Calculated properties

Crystal  Symmetry  Case  Theory  Result
TaW2B  Cmcm  (010) surface  r²SCAN  workfunction 4.5 eV
LiCuFeSnS4  I-4  -  r2SCAN with the gap of HSE06, with independent particles  film extinction coefficient at 193 nm 1.13; Re(ñ) of the film at 193 nm 2.38
TbReCo  Cmcm  (021) surface  r²SCAN  workfunction 3.0 eV
trifluoroamine oxide  Cc  (20-1) facet  r2SCAN+rVV10  surface energy 0.1 J/m²
CuAlSi  P6_3/mmc  -  r²SCAN  heat of formation 0.2 eV atom⁻¹
Pt7Ga  Fm-3m  -  r²SCAN  magnetic moment per atom 0.0 μ_B/atom
Cd3Si6As8  P4_332  -  r2SCAN+rVV10  modulus of rigidity 27 GPa; E-modulus 70 GPa
Lu2Sc3O7  C2/m  -  r²SCAN  bulk modulus B 191 GPa
InGeTe2  R-3m  -  anisotropic Eliashberg theory in PBEsol  Tc (aniso. Eliashberg) 4.5 K
SrWON2  Cc  -  rev-vdW-DF2  calculated energy gap 0.8 eV
Be2B2O5  P2_1  -  r²SCAN  bulk modulus B 199 GPa
HgInAlTe4  I-4  -  HSE06+D3  heat of formation -0.4 eV atom⁻¹